Q: What does HSE06 give for a Co substitutional in Ge (most stable geometry for each charge state)?
A: The isotropic elastic dipole in charge state -2 with the Fermi level at the VBM (positive for lattice expansion) is 0.5 eV.

Task: estimate the PBEsol ΔSCF on r2SCAN+rVV10 geometries result for a Cl atom (bonded to In of the surface) of reacted Cl2 (split into Cl (on In) and Cl (on P)) on pristine InP(110) (surface coverage 0.68 nm⁻²) (remark: its lab check passed, but had no case like this; other products may be lower).
Answer: E$_{B}$(Cl 2p3/2) (adsorbate-free surface E$_{vac}$ = 0, calibrated to one experimental line) 202.57 eV

Q: What does r2SCAN+rVV10//rev-vdW-DF2 give for loss of one I atom from adsorbed SiClI$_{3}$ to the surface, forming SiClI$_{2}$* and I*, on Si-terminated MoSi$_{2}$(112) in the tetragonal phase (remark: not checked against measurements; an adsorbate has partly split)?
A: The energy change of the surface reaction, each species adsorbed on its own is -0.62 eV.

Q: What does HSE06 on r2SCAN geometries give for an O atom (bonded to 3 In and 1 Zn; 3.32 Å from the defect) at an O vacancy holding one H (charge -1; as H on metal; the missing O was bonded to 2 In, 1 Ga and 1 Zn; nearest metals In at 1.8 Å, In at 1.9 Å, In at 2.7 Å, In at 3.3 Å and Ga at 3.6 Å) in amorphous In-Ga-Zn-O (In:Ga:Zn = 5:1:3) (remark: such values missed their lab check; a learned potential made the glass; it may ionize in a larger cell; metals trap two of the electrons, and in HSE06 such forms are almost never as stable as charge +1)?
A: The ¹⁷O quadrupolar coupling constant C_Q is -1.96 MHz.

Q: What does r2SCAN + T-matrix and Boltzmann transport give for Sn replacing Zn in ZnSe (q = +2, defect density 1×10²⁰ cm⁻³, RTA at 300 K, without phonon-carrier scattering) (remark: this method missed its lab check on dopants that give free carriers; the defect's scattering is probably a little low; the change in the bonds probably reaches beyond the atoms calculated)?
A: The frequency below which phonons carry 50% of the heat is 1.3 THz and the MFP below which phonons contribute 50% of the lattice thermal conductivity is 130 nm.

Task: estimate the RPBE result for the Σ13 (510)[001] symmetric tilt grain boundary in θ-CuAl2 (remark: not checked against measurements; a lower structure may exist).
Answer: W$_{sep}$ (work of separation) 1.78 J m-2

Task: estimate the ωB97M-V//ωB97X-D3(BJ) result for the gas-phase dissociative electron attachment e⁻ + MoCp2(NH2) → MoCp(NH2) + Cp⁻ (remark: not checked against measurements).
Answer: thermodynamic threshold energy at 0 K 1.73 eV

Q: What does RPBE give for V_Hf-V_Si divacancy in HfSi (#62) (remark: not checked against measurements)?
A: The E$_{bind}$ for Si vacancy and Hf vacancy (> 0 is attractive) is 0.56 eV.

Q: What does r2SCAN+rVV10 give for an isolated Ti adatom on Cu(100) (remark: this method missed its lab check on barriers)?
A: The E$_{d}$ (hopping, easiest direction) is 0.381 eV and the adatom–surface atom exchange barrier, E$_{ex}$ is 0.888 eV.

Q: What does r2SCAN ΔSCF on r2SCAN+rVV10 geometries give for an O atom (in ClMoO2; bonded to Mo; one of 2 alike) of the adsorbed product of the step Si-H* + MoO2Cl2 → Si-MoO2Cl* + HCl on Si0.5Ge0.5(100)-(2×1), with one H on each dimer atom (coverage 0.82 per nm²) (remark: its lab check passed, but had no case like this; one random arrangement of the alloy; the product may have lower forms; less sure, as electrons probably drifted into a level that the hole pulls down)?
A: The E$_{B}$(O 1s) (adsorbate-free surface E$_{vac}$ = 0, calibrated to one experimental line) is 535.07 eV.

Task: estimate the RPBE//rev-vdW-DF2 result for the surface reaction cyclo[CH(CH$_{2}$CH$_{3}$)CH$_{2}$CH$_{2}$CH$_{2}$CH$_{2}$CH$_{2}$](ads) → cyclo[C(CH$_{2}$CH$_{3}$)CH$_{2}$CH$_{2}$CH$_{2}$CH$_{2}$CH$_{2}$](ads) + H(ads) on Ru(10-15).
Answer: transition-state energy relative to the gas-phase reactant 1.31 eV

Task: estimate the rev-vdW-DF2 result for the reaction 4 RhAl(s) + RhH(PF3)4(g) → 4 AlF3(s) + 2 Rh2P(s) + RhP2(s) + 1/2 H2(g) (remark: this method missed its lab check, putting depositions too far uphill).
Answer: reaction energy from total electronic energies -17.43 eV, free energy of reaction, ΔG$_{r}$, at 200 °C and a partial pressure of 1 bar for each gas -15.93 eV, free energy of reaction, ΔG$_{r}$, at 300 °C and a partial pressure of 1 bar for each gas -15.61 eV and free energy of reaction, ΔG$_{r}$, at 400 °C and a partial pressure of 1 bar for each gas -15.31 eV

Task: estimate the PBEsol + Landauer transport result for H at the Σ9 (114)[1-10] symmetric tilt grain boundary in bcc Mo (interstitial, 1.19 solute atoms per nm²) (remark: the same calculation in r2SCAN missed its lab check on pure metals' clean boundaries).
Answer: change in specific resistance relative to the clean grain boundary -0.023 fΩ m², RA product 0.818 fΩ m², mean electron reflection probability 50.9 % and Landauer conductance per unit area 0.6226 ×10¹⁵ S/m²

Task: estimate the r2SCAN on HSE06 geometries result for a defect pair of C replacing O and C replacing O in monoclinic Ga$_{2}$O$_{3}$ (charge -1, spin 1/2, on the O site with 3 Ga at a mean 1.87 Å and the O site with 3 Ga at a mean 1.87 Å, about C2h symmetry, nucleus: O with 3 Ga at 1.83 to 1.95 Å, 3.13 Å from the atom with the most spin, mean of 4 alike).
Answer: e²qQ/h for ¹⁷O 6.55 MHz and N↑ − N↓ in the atom's Voronoi cell 0.020 electrons

Task: estimate the PW6B95-D3(BJ)//ωB97X-D3(BJ) result for the reactant complex of the gas-phase reaction Ru(chd)(CO)2 + Si(OH)3(Si(OH)3) → Ru(Si(OH)3)2(chd)(CO)2 (singlet; second reactant: a molecular model of an oxygen vacancy, which is an Si-Si bond; surface modeled: silica; chd: 1,3-cyclohexadiene) (remark: not checked against measurements).
Answer: H − H(separated reactants) at 298 K -67.7 kJ/mol

Task: estimate the detailed balance with unit sticking on RPBE//rev-vdW-DF2 result for Al(CH$_{2}$CHCH$_{2}$)I$_{2}$ on Al/Co-terminated CoAl(110) (remark: the same calculation in rev-vdW-DF2 missed its lab check on binding energies; an adsorbate has partly split; close to its periodic image, so may depend on the cell's size; some starts fell apart, so it may be short-lived).
Answer: log10(k$_{d}$/s⁻¹) for desorption at 200 °C 4.1, log10(k$_{d}$/s⁻¹) for desorption at 300 °C 6.9 and log10(k$_{d}$/s⁻¹) for desorption at 400 °C 8.7

Q: What does scalar-relativistic LDA give for an isolated pair of neutral Co and Mo atoms (lowest electronic state found, spin-unrestricted) (remark: unlike r2SCAN's)?
A: The net number of unpaired electrons at 0.6 Å is 3.

Task: estimate the ωB97X-D3(BJ) result for the transition state of the gas-phase protolysis WOF4 + CH3OH → WO(CH3O)F3 + HF (singlet path).
Answer: incipient H–F bond distance 1.17 angstrom and Mayer bond order of the incipient H···F bond 0.47

Task: estimate the HSE06 result for interstitial H near the interface of amorphous HfO2 on amorphous InGaZnO4 (1.9 Å into the amorphous InGaZnO4 from interface 1, bonded to 1 O at charge +1, bonded to 1 O at charge -1) (remark: one site in one model; one charge is only metastable; the glass itself may hold the carrier; the H stays a proton, with its electrons on the stack's own atoms; a charge may be bound only by the small cell; this method missed its lab check).
Answer: E(0/-1) − E$_{V}$, with E$_{V}$ of amorphous InGaZnO$_{4}$ 3.03 eV, depth of the (0/-1) defect level below the conduction band edge of amorphous InGaZnO$_{4}$ -0.41 eV, E(0/-1) − E$_{V}$, with E$_{V}$ of amorphous HfO$_{2}$ 2.78 eV and depth of the (0/-1) defect level below the conduction band edge of amorphous HfO$_{2}$ 2.78 eV

Task: estimate the ωB97X-D3(BJ) result for the product complex of the gas-phase silylation RuCp2 + SiH4 → Ru(SiH3)Cp + CpH (singlet).
Answer: ΔS with respect to the free reactants at 298 K and 1 bar -140.2 J/(mol K) and Hirshfeld fragment charge (first reactant) 0.15 e

Q: What does PBE0-D3(BJ) give for gaseous SnHI3?
A: The distance from the central Sn to the ligand H atom is 1.703 angstrom, the distance from the central Sn to the ligand I atom is 2.668 angstrom, the IAO atomic charge at the Sn center is 0.66 e and the Bader charge of the central Sn atom is 1.37 e.

Q: What does r2SCAN ΔSCF on r2SCAN+rVV10 geometries give for a surface N atom (bonded to 4 Ta, and to C of the adsorbate; 0.3 Å above the adsorbate-free surface's top heavy atom) beside intact adsorbed HCOOH on bare cubic TaN(100), distorted (coverage 0.65 per nm²) (remark: its lab check passed, but had no case like this; the thin slab distorts; the surface is metastable, as it has a lower form; the slab is probably too thin, so it may be 0.4 eV off; at best metastable, as a reacted form is lower)?
A: The N 1s core-electron binding energy (CEBE) from E$_{F}$ on a scale anchored to one measured line is 398.31 eV, the binding energy offset of the nitrogen 1s photoemission peak from the substrate's own peak is -0.11 eV, the initial-state contribution to the N 1s core-level shift relative to the substrate peak is -0.48 eV and the N 1s XPS shift due to final-state effects, measured from the substrate's own peak is 0.37 eV.

Task: estimate the PBEsol on HSE06 geometries result for Al replacing Si in sinoite (Si$_{2}$N$_{2}$O) (+1 charge state, S = 1, near-C1 symmetry).
Answer: integrated spin density summed over all Al sites 0.00 electrons, integrated spin density summed over all N sites 1.74 electrons, integrated spin density summed over all O sites 0.27 electrons and integrated spin density summed over all Si sites 0.00 electrons

Task: estimate the harmonic transition-state theory on optB88-vdW//rev-vdW-DF2 result for Co(CH$_{2}$CHCH$_{2}$)(ads) → Co(CH$_{2}$CHCH)(ads) + H(ads) on the Co(0001) surface (remark: the same calculation in rev-vdW-DF2 missed its lab check on barriers).
Answer: decadic logarithm of the forward rate coefficient in s⁻¹ at 200 °C 7.5, decadic logarithm of the forward rate coefficient in s⁻¹ at 300 °C 8.5, decadic logarithm of the forward rate coefficient in s⁻¹ at 400 °C 9.2 and base-10 logarithm of the per-site reverse rate constant in s⁻¹ at 300 °C and unit coverages 7.8

Task: estimate the dielectric-dependent range-separated hybrid r2SCAN result for O on Se's site in free-standing monolayer WSe2 (2H) under 4% biaxial tension.
Answer: q at E$_{F}$ = E$_{VBM}$ + E$_{g}$/2 0.00 e and single stable charge state 0.00 e

Task: estimate the HSE06-D3(BJ)//r2SCAN+rVV10 result for the reaction Ni(py)2* + 2 Cl* → Ni vacancy + NiCl2(py)2(g) (py = pyridine) at a top Ni atom (originally bonded to 5 Cl) on (10-14) facet of NiCl$_{2}$ (periodic surface cell, 1.44 nm² in area) (remark: not checked against measurements; a structure isn't fully relaxed; another spin state is close in energy).
Answer: E$_{des}$ of the etch product 2.05 eV

Task: estimate the ωB97M-V//ωB97X-D3(BJ) result for gas-phase fragmentation of the FeO(OH)⁻ anion to Fe(OH)⁻ and atomic oxygen (remark: not checked against measurements; unsure, as CCSD(T) disagrees).
Answer: E$_{diss}$ at 0 K 5.26 eV

Task: estimate the r2SCAN+rVV10//rev-vdW-DF2 result for gaseous Al2(C4H10NO)2(Me)4 in the saturated vapor over solid Al2(C4H10NO)2(Me)4 (C4H10NO has SMILES CNCCC[O-]) (molecular solid, space group: P21/c, formula units per primitive cell: 2) (remark: the same calculation in rev-vdW-DF2 missed its lab check on differences between like compounds; melting and decomposition are ignored).
Answer: gas-phase mole fraction at the 1 Torr saturation temperature 0.28

Task: estimate the r2SCAN+rVV10 result for a surface O atom (bonded to 2 Al, and to Si of the adsorbate; accepting an H bond from O; 0.1 Å above the adsorbate-free surface's top heavy atom) beside the adsorbed product of the step O-H* + Si2H6 → O-SiH3* + SiH4 on hydroxylated α-Al$_{2}$O$_{3}$(0001) surface with 15.3 bridging OH groups per nm² (surface coverage 0.73 nm⁻²) (remark: the product may have lower forms).
Answer: shortest O–Al bond length 1.84 angstrom, distance from O to its farthest bonded Al neighbor 2.00 angstrom, O–Si bond length to the adsorbate 1.63 angstrom and H···A distance as acceptor A in O–H···A 2.22 angstrom

Task: estimate the optB86b-vdW on r2SCAN geometries result for Al replacing Mo in MoC (#187) (rich conditions defined by equilibrium with the elemental solids or by vacancy formation energies falling to zero, other intermetallic or compound phases disregarded) (remark: not checked against measurements).
Answer: dissolution energy of Al from bulk Al (Mo-rich) 2.81 eV and dissolution energy of Al from bulk Al (C-rich) 2.36 eV

Q: What does r2SCAN+rVV10 give for a freestanding ZrO$_{2}$ membrane with (100) faces and 6 cation layers, derived from the antipolar orthorhombic Pbca polymorph (indexing cell 10.1 Å × 5.3 Å × 5.1 Å, H$_{2}$O uptake of 2 per 27 Å² per side) (remark: not checked against measurements)?
A: The energy with respect to the bulk monoclinic (P21/c) phase and isolated H$_{2}$O at 0 K is -4.2 meV per cation and the E(parent bulk) − E(monoclinic P21/c bulk) is 21.0 meV per cation.

Q: What does PBEsol give for Zn/Si co-substituted AlN in the layered hexagonal phase, kept flat, with cation-site fractions of 8.33% and 8.33%, respectively (in-plane lattice fixed to that of wurtzite (0001) at -3% biaxial strain, one Al$_{40}$Zn$_{4}$Si$_{4}$N$_{48}$ special quasirandom structure) (remark: not checked against measurements)?
A: The unit-cell dimension a is 3.016 angstrom and the cell length c is 4.763 angstrom.